Calculated properties

Compound, Symmetry, Case, Method, Remark, Energy per atom referenced to the P-6m2-ordered phase with 32% unlike pairs [meV per atom]
Hf₂Zr₂C₂SeS, P-6m2, "P-6m2 chemical order, 37% hetero-pairs", r2SCAN-L, doubtful: it includes the strain energy of another functional's geometry, 1.311